Simulation summary

Q: What does DFT (PBEsol) give for the (11-20) surface of LiMgH3 (R-3) (5.0 Å film)?
A: The surface formation energy is 0.62 J/m².